* missing silicon atom near the interface of pseudomorphic Si$_{0.75}$Ge$_{0.25}$ on Si(001), 7.6 Å into the Si0.75Ge0.25 from interface 1, at a site bonded to 1 Ge + 3 Si: r²SCAN (remark: one site in one model; one charge is only metastable; the same calculation in HSE06 missed its lab check) thermodynamic charge transition level ε(+2/+1) referenced to the Si$_{0.75}$Ge$_{0.25}$ valence band maximum -0.25 eV, thermodynamic charge transition level ε(+1/0) referenced to the Si$_{0.75}$Ge$_{0.25}$ valence band maximum -0.21 eV
* amorphous InGaZnO4 of low density (4.75 g/cm³), In atom (bonded to 5 O at 2.04 to 2.21 Å), defect-free, quenched sample 1: r²SCAN with semicore states (remark: such values missed their lab check, which had only other elements; a learned potential made the glass) nuclear quadrupole interaction constant C_Q(¹¹⁵In) 309 MHz
* H2S adsorbed on bare RuAl(110), coverage 1.00 per nm², intact: RPBE (remark: the same calculation in r2SCAN+rVV10 missed its lab check; at best metastable, as a reacted form is lower in r2SCAN+rVV10) adsorption energy, defined as E(adsorbate/surface) − E(surface) − E(free adsorbate) -0.57 eV
* atomic Mn on single-layer graphene (isolated adatom): rev-vdW-DF2 (remark: the same calculation in r2SCAN+rVV10 missed its lab check on metal adatoms) adatom adsorption energy E$_{ads}$ (gas-phase atom as zero, negative if bound) -0.196 eV
* splitting of COOH* into CO* + OH* on the mixed nickel/silicon-terminated NiSi(111) surface: RPBE//rev-vdW-DF2 intrinsic activation energy of the surface step, from the adsorbed reactant 0.51 eV
* isolated Na⁰–La⁰ atom pair, lowest electronic state found, relative to the separate atoms: scalar-relativistic r²SCAN (remark: not checked against measurements) two-body interaction energy at 0.2 Å separation 10774.7 eV, two-body interaction energy at 0.25 Å separation 6638.7 eV, two-body interaction energy at 0.3 Å separation 4407.2 eV, two-body interaction energy at 0.35 Å separation 3040.8 eV, two-body interaction energy at 0.4 Å separation 2137.0 eV, two-body interaction energy at 0.45 Å separation 1540.8 eV
* dissociative electron attachment to gas-phase PFCl yielding Cl⁻ and PF: CCSD(T)//ωB97X-D3(BJ) (remark: not checked against measurements) minimum energy thermochemically required for the reaction at 0 K -0.11 eV
* short-circuited Ag(111)/wurtzite GaN(0001)/Ag(111) capacitor, 8 cation planes thick, fcc Ag strained to fit the film, abrupt single-domain model: PBEsol on r²SCAN+rVV10 geometries (remark: the same calculation in HSE06 missed its lab check; in GaN, electron barriers came out too high and hole barriers too low) electron injection barrier at the electrode from which the polarization points away 1.54 eV, Schottky barrier for electrons Φ$_{Bn}$ (P toward the contact) 0.75 eV, E$_F$ − E$_V$ at the interface that the polarisation points away from 0.40 eV, hole Schottky barrier height with polarization pointing toward the interface 1.20 eV
* Mg at the Σ5 (310)[001] symmetric tilt grain boundary in fcc Al, one solute atom per 1.01 nm²: r²SCAN (remark: only its sign was checked against measurements) effect of solute on work of separation, per solute atom, Rice-Wang (positive = cohesion-enhancing, negative = embrittling), without solute rearrangement to other surface sites 0.23 eV, change in ideal work of separation per area, solute remaining where cleavage leaves it 0.04 J/m^2
* HfSiO$_4$ [#141], $\mathrm{V_{O}}$–$\mathrm{V_{Si}}$, charge -1, spin 1/2, about C1 symmetry, nucleus: O with 2 Hf at 2.05 to 2.13 Å and 1 O at 2.22 Å, with the most spin: DD-PBE0 on HSE06 geometries (remark: this charge is never the stable one) Fermi contact hyperfine coupling a$_{iso}$ of ¹⁷O -63.7 MHz, uniaxial hyperfine constant b of the oxygen-17 nucleus (A∥ = a + 2b) -131 MHz, C$_Q$(¹⁷O) -14.9 MHz, Voronoi spin population of the atom 0.875 electrons
* pristine (0001) face of the α polymorph of Al$_2$O$_3$, ordered monolayer of the phosphonic acid C12H27O3P (R-PO(OH)2 → RPO3H* + H*, R = dodecyl, H* on a surface anion), 3.41 molecules per nm², 2 per cell: rev-vdW-DF2 (remark: this kind of calculation missed its lab check; such tilts were far too large; protons moved, so the layer isn't quite the equation's product; includes a rearrangement of the surface) mean θ$_{tilt}$ (tail axis to surface normal) 53 deg
* Ti(CH3CH(CH3)O) adsorbed on Si/Ti-terminated C54-TiSi2(131) (axes a < b < c): rev-vdW-DF2 (remark: this method missed its lab check) ΔE$_{form}$ (ref. Ti(s), CH$_4$(g), H$_2$O(g), H$_2$(g)) -0.17 eV
* AlCl3 on OH/H-terminated Si(100)-(2×1), one of each per dimer, with the OH groups all on one side of the dimer row, coverage 0.85 × 10¹⁴ cm⁻², molecular state: RPBE-D3//r²SCAN+rVV10 (remark: not checked against measurements) E$_{ads}$ (vs. ½ Al$_2$Cl$_6$) -1.10 eV
* gas-phase reaction Si(CH3)3(OCH3) + Si(O)(OSiH3)3 → Si(CH3)3(OCH2) + Si(OH)(OSiH3)3, second reactant: a molecular model of a non-bridging oxygen, which is an Si-O radical; surface modeled: silica: CCSD(T)//ωB97X-D3(BJ) (remark: not checked against measurements) enthalpy of reaction at 298 K -114.8 kJ/mol
* CF$_3$⁻ formation via Sn atom loss upon electron attachment to gas-phase Sn(CF$_3$): PBE0-D3(BJ)//ωB97X-D3(BJ) (remark: not checked against measurements; an atom's spin-orbit lowering may be too small) minimum energy thermochemically required for the reaction at 0 K 0.69 eV
* ionizing electron–FeCl$_2$(CO) collision producing FeCl$_2$ + CO⁺ + 2e in the gas phase: r²SCAN-D4//ωB97X-D3(BJ) (remark: not checked against measurements) minimum energy thermochemically required for the reaction at 0 K 14.59 eV
* gaseous GeMe2(CF3), name: dimethyl(trifluoromethyl)germanium: ωB97X-D3(BJ) Hirshfeld charge of the germanium atom 0.29 e, Hirshfeld charge on each CH3 ligand -0.05 e, Hirshfeld (stockholder) charge of the trifluoromethyl moiety -0.19 e, Hirshfeld spin population on the Ge atom 0.74, Hirshfeld ρ$_s$ per Me ligand 0.09, spin population on CF₃ (Hirshfeld) 0.08
* wurtzite-type AlN doped with calcium on 2.08% of the cation sites and oxygen on 2.08% of the anion sites, stress-free, one quasi-random Al47CaN47O cell: r²SCAN+rVV10 effective coordination number of Al 4.0, mean bond distance of Al to its bonded neighbours 1.890 angstrom, effective coordination number of Ca 4.0, mean bond distance of Ca to its bonded neighbours 2.199 angstrom, effective coordination number of N 4.0, mean bond distance of N to its bonded neighbours 1.891 angstrom
* OH-terminated amorphous SiO$_2$ (4.1 OH nm⁻²), bis(ethylcyclopentadienyl)ruthenium adsorbed on a full inhibitor layer of butyltrihydroxysilane (bound by Si(nBu)(OH)3 + H* → SiC4H11O2* + H2O; 2.8 per nm²), 1.45 nm² cell, gas at 10 Pa: transition-state theory on HSE06-D3(BJ)//r²SCAN+rVV10 (remark: not checked against measurements; one patch of a glass that a learned potential made; the slab has a lower form; with estimated vibrations) lg θ$_{eq}$ for molecular adsorption at 250 °C, with no reactions considered -6.7
* gas-phase dissociation RuCp(allyl) → RuCp + allyl: PBE0-D3(BJ)//ωB97X-D3(BJ) (remark: not checked against measurements) D_0 3.80 eV
* 4H-SiC, point defect $\mathrm{N_{i}}$, net spin 0 μB at charge +1 and 1 μB at charge 0: r²SCAN (remark: such barriers missed their lab check, and real ones can be far lower) classical electron trapping barrier from configuration-coordinate potential energy curves, defect charge +1 before capture 1.48 eV, non-radiative electron-capture barrier by Marcus theory, starting from charge state +1 1.61 eV, E$_b$,p (classical, CC diagram, q = 0 before capture) 0.03 eV, Marcus hole-capture barrier, q = 0 0.02 eV
* OH-terminated amorphous HfO$_2$ (6.7 OH nm⁻²), reaction Hf(NMe2)4 → HfC8H24N4(H)* (in which the surface's O-H bond parts, with what it took from the surface in brackets; Hf(NMe2)4 = tetrakis(dimethylamido)hafnium) at a full inhibitor layer of (dimethylamino)trimethylsilane (bound by SiMe3(NMe2) + H* → SiC3H9* + C2H7N; 2.5 per nm²), 1.19 nm² cell: rev-vdW-DF2//r²SCAN+rVV10 (remark: not checked against measurements; one patch of a glass that a learned potential made) TS energy relative to separated reactants -0.31 eV, activation barrier from the adsorbed state 0.45 eV, E$_{TS}$(inhibited) − E$_{TS}$(uninhibited), each at its best site 1.56 eV
* aqueous equilibrium [Sn(H2O)5]²⁺ + C2H4O7P2⁴⁻ ⇌ [Sn(C2H4O7P2)(H2O)2]²⁻ + 3 H2O, ligand, in any protonation state: 1-hydroxyethane-1,1-diphosphonate: ωB97M-V/C-PCM//B3LYP-D4 with no outer waters (remark: the same calculation in ωB97M-V/SMD missed its lab check) decadic logarithm of the complexation constant at 25 °C 61.2
* saddle point for H migration into the Ru(0001) surface, 1.7 H atoms/nm², between its most stable site up to 2.15 Å deep and that 2.15 to 4.3 Å deep: rev-vdW-DF2 largest atomic displacement in the host lattice 0.11 angstrom, host deformation energy 0.32 eV
* oxidative addition CuCl(g) + H$_2$O(g) → CuH(OH)Cl(g): r²SCAN-D4 on a saddle from the learned potential OrbMol-v2 (remark: not checked against measurements; DFT didn't confirm this saddle) electronic energy of the singlet transition state relative to the separated reactants 46.3 kJ/mol
* Ge(GeH$_3$)$_2$(OH)-SiH$_3$ + HO$_2$⁻ reaction in aqueous solution (Ge–Si bond oxidation, SiGe cluster model), 3 further explicit waters, etchant at 1 mol/L, multistep oxidation: ωB97M-V/SMD//B3LYP-D4 (remark: this method missed its lab check) electronic energy of the pre-reaction complex with respect to the separated reactants -47.1 kJ/mol, electronic energy change from the separated reactants to the first transition state (forming the Si-O bond) -37.4 kJ/mol, electronic energy of the first intermediate relative to the separated reactants (with the bond whole) -61.6 kJ/mol, electronic energy of the second intermediate relative to the separated reactants (with the bond broken and nothing in its place) -70.3 kJ/mol, electronic energy of the third transition state relative to the separated reactants (Ge-O forms and O-O breaks) -38.8 kJ/mol, electronic energy change from the isolated reactants to the product complex -510.6 kJ/mol
* monoclinic Ga$_2$O$_3$, diffusion of interstitial tin, path: the lowest for long-range travel along one line, charge +2: r²SCAN (remark: not checked against measurements) E$_m$ 1.17 eV
* OH-terminated amorphous Ta$_2$O$_5$ (4.7 OH nm⁻²), inhibitor layer of acetic acid (bound by AcOH + OH* → C2H3O2* + H2O), 1.27 nm² cell: ωB97M-V//r²SCAN+rVV10 (remark: r2SCAN+rVV10 missed its lab check on layers' densities and losses; one patch of a glass that a learned potential made; the slab has a lower form) differential adsorption reaction energy per molecule, 0 → 0.8 molecules/nm² (negative = exothermic) -0.53 eV, differential adsorption reaction energy per molecule, 0.8 → 1.6 molecules/nm² (negative = exothermic) -0.44 eV, differential adsorption reaction energy per molecule, 1.6 → 2.4 molecules/nm² (negative = exothermic) -0.15 eV, differential adsorption reaction energy per molecule, 2.4 → 3.1 molecules/nm² (negative = exothermic) -0.17 eV, differential adsorption reaction energy per molecule, 3.1 → 3.9 molecules/nm² (negative = exothermic) -0.13 eV
* aqueous conversion of [NiF2(H2O)4] (octahedral, triplet) to [NiF2(H2O)3] (square pyramidal, triplet), balanced by liquid water: PBE0-D3(BJ)/SMD//B3LYP-D4 with no outer waters (remark: not checked against measurements) standard free energy change ΔG° at 25 °C 9.2 kJ/mol
* NiSi$_2$ [#225], point defect $\mathrm{Al_{Si}}$: RPBE (remark: not checked against measurements) isotropic elastic dipole (positive for lattice expansion) 0.4 eV
* equilibrium in water between reactants [SiO(OH)$_3$]⁻ + C$_6$H$_8$O$_7$ and products [Si(C$_6$H$_6$O$_7$)(OH)$_3$]⁻ + H$_2$O, ligand, in any protonation state: citrate: r²SCAN-D4/SMD//B3LYP-D4 with 12 explicit outer waters (remark: not checked against measurements, and ωB97M-V/SMD's mean absolute error on binding constants is 1.8 log units) log K at 25 °C 1.5
* gas-phase dissociative electron attachment e⁻ + SiMe3(NH2) → SiMe3⁻ + NH2: B2GP-PLYP-D3(BJ)//ωB97X-D3(BJ) (remark: not checked against measurements) minimum energy thermochemically required for the reaction at 0 K 3.81 eV